DFT results

| compound | symmetry | method | result |
|---|---|---|---|
| Ti2NbO6 | P-31m | r²SCAN+U | field gradient Vzz (Ti) 2.37 ×10²¹ V/m²; field gradient's asymmetry (Ti) 0.63; quadrupole coupling size (Ti) 14.2 MHz; highest NQR line (Ti) 2.91 MHz; field gradient Vzz (Nb) -1.80 ×10²¹ V/m²; field gradient's asymmetry (Nb) 0.07 |
| RbTlSnS3 | Cmcm | r²SCAN+rVV10 | electrons per atom (filled shells, Rb 4p) 6.0; band centre from the valence band top (filled shells, Rb 4p) -10.30 eV; electrons per atom (filled shells, Tl 6s) 1.9; band centre from the valence band top (filled shells, Tl 6s) -3.84 eV; electrons per atom (filled shells, Tl 6p) 0.9; electrons per atom (filled shells, Sn 5s) 1.2 |
| GdCoC2 | Amm2 | DFT-r2SCAN | states at the Fermi level 0.32 per eV per atom |
| Na5VCl8 | Cmmm | r²SCAN+U+rVV10 | electron effective mass 17.00 electron masses |